ωB97M-V//r2SCAN+rVV10 gives the reaction O-TaCl4* + BH3 → O-TaHCl3* + BH2Cl (ligand swap with a co-reactant; following O-H* + TaCl5 → O-TaCl4* + HCl; the grafted Ta is bonded to one O and one OH of the surface) on α-cristobalite SiO2(101) with 4.9 single silanols per nm² (1.63 nm² cell) (remark: not checked against measurements) an adsorption energy before reaction (negative if bound) of -0.78 eV, a reaction energy ΔE, separated reactants → separated products of 0.49 eV, a reaction energy ΔE, separated reactants → separated products, at the most favorable site found of 0.30 eV, a reaction energy from separated reactants to adsorbed products, before desorption of -0.20 eV and an E_des (product) of 0.69 eV.
HSE06-D3(BJ)//r2SCAN+rVV10 with a ωB97M-V cluster correction gives the reaction P(SiH3)3(g) → P(SiH3)2* + SiH3* (dissociative adsorption) at two bonded surface atoms (bare Si and bare Si) on otherwise H-saturated Si(110) (1.25 nm² slab cell) (remark: not checked against measurements) an adsorption energy before reaction (negative if bound) of -1.33 eV and an overall reaction energy, from the separated reactants to the product of -2.33 eV.